R8 Si, neutral H interstitial (H(i)), cell size N_atoms = 32 / optB88-vdW / theoretical occupied-unoccupied gap: 0.000 eV
WMo3Se6Te2 in P3m1, neutral Te-on-Se antisite (site 3 of 6), 36-atom cell / PBE0@PBE / theoretical widest DOS gap near the Fermi level EF: 1.746 eV / theoretical occupied-unoccupied gap: 1.746 eV
rhombohedral ordered NaLiTe0.5Se0.5 in R3m, no. 160, (11-20) surface, 4.7 Å thin film / r²SCAN+D3(BJ) / E_vac − E_VBM: 4.55 eV
hexagonal MgReN2 (magnesium rhenium nitride) in P6_3/mmc, no. 194 / MACE-MPA-0 (machine-learned potential) / volume per atom: 9.8 Å³ per atom
BeCd4Se2Te3 in Cm, (010) surface, 6.5 Å film / HSE06@PBE / electron affinity χ: 3.63 eV
ZrCoBi in F-43m, neutral Zr vacancy, 24-atom cell / DFT (r2SCAN) (remark: doubtful: the moment doesn't fit the electron count, so bands are partly filled on this k-mesh) / net magnetic moment of the simulation cell (spin only): 2.486 μ_B / largest on-site spin moment: 0.942 μ_B
HfTe2 (hafnium telluride), neutral Hf vacancy (V(Hf)) in a sheet, tellurium-rich, 36 atoms/cell / PET-OMAD-S (machine-learned potential) / defect formation enthalpy ΔHf: 2.00 eV
orthorhombic ordered W0.5Mo0.5S2 in Pmmn, no. 59 / DFT (LDA) / volume per atom: 17.0 Å³ per atom